DFT results

Crystal	Symmetry	Case	Functional	Remark	Result
(0001)-oriented Mo<sub>2</sub>TaTi<sub>2</sub> surface	R-3m, rhombohedral	9.2 Å thin film	DFT-HSE06	-	computed band gap 0.00 eV
Sn<sub>6</sub>Co<sub>4</sub>Ca	I-42m, tetragonal	-	PBEsol+DMFT	-	largest lasting moment of a d shell in the paramagnet 0.137 μB; largest instantaneous moment of a d shell 1.353 μB; mass enhancement of the quasiparticles 1.319
K2HgCl4	C2/m	(010) surface, 4.2 Å film	WC	doubtful: it includes the strain energy of another functional's geometry	surface energy 0.15 J/m2
CuPd<sub>2</sub>V	Fmmm, orthorhombic	chromium substitutional on vanadium (Cr<sub>V</sub>), 1 out of 8	r²SCAN+rVV10	-	density of states within about 0.4 eV of the Fermi level 0.665 states/eV per atom; spin polarisation near the Fermi level -2.56 %; net spin moment of the cell 1.011 μB; largest spin moment on one atom 3.444 μB
SnGe<sub>5</sub>	P6<sub>3</sub>mc, hexagonal	bismuth substitutional on germanium (Bi<sub>Ge</sub>) (site 4 of 5), 1 out of 40	DFT-PBEsol	doubtful	substitution energy 0.77 eV
Bi<sub>3</sub>Se<sub>4</sub>	R-3m, rhombohedral	-	DFT (LDA)	-	density of states within about 0.4 eV of the Fermi level 0.365 states/eV per atom
VWMoRu	F-43m	(110) surface, 4.3 Å film	DFT-HSE06	-	work function 4.53 eV
Ca<sub>4</sub>O<sub>3</sub>F<sub>2</sub>	C2/m, monoclinic	chlorine substitutional on oxygen (Cl<sub>O</sub>) (6-fold site), 1 out of 9	DFT-PBEsol	doubtful: two programs disagree under PBEsol	net spin moment of the cell 0.926 μB
Ga<sub>2</sub>CuSc<sub>2</sub>	P4/mbm, tetragonal	neutral scandium vacancy (V<sub>Sc</sub>), 30-site supercell, all Δμ = 0 relative to the elemental phases	BEEF-vdW	doubtful: it includes the strain energy of another functional's geometry	formation energy 2.78 eV
(110)-oriented CuAg<sub>5</sub> surface	P4/mmm, tetragonal	8.1 Å thin film	DFT-HSE06	-	work function 4.07 eV
beta-MoMgO<sub>4</sub>	-	bismuth substitutional on molybdenum (Bi<sub>Mo</sub>) (site 1 of 2), 1 out of 4	TASK	-	net spin moment of the cell 0.996 μB; largest spin moment on one atom 0.392 μB
(110)-oriented ZnCuNiRh surface	F-43m, cubic	6.1 Å thin film	DFT-PBEsol	-	work function 4.98 eV
InS	R-3m, rhombohedral	ultrathin sheet, 3-layer-thick film	r²SCAN+D3(BJ)	-	ionization energy 6.20 eV
Ga<sub>3</sub>Mn<sub>2</sub>Ti	-	film with its surfaces parallel to the (100) planes, thickness ≈ 8 Å, indexed as {110} in the underlying tetragonal cell, Zn substituted for the outermost Ga	DFT-PBEsol	doubtful	net magnetic moment 0.85 μB/atom
CuBaSe<sub>2</sub>	-	film with its surfaces parallel to the (001) planes, film thickness ~9 Å, plane indexed on the ordered lattice, S replacing the outermost Se atoms	DFT-HSE06	-	work function 5.04 eV
CoMo<sub>3</sub>	Pm-3n, cubic	-	DFT-r2SCAN	-	volume 14.5 Å³/atom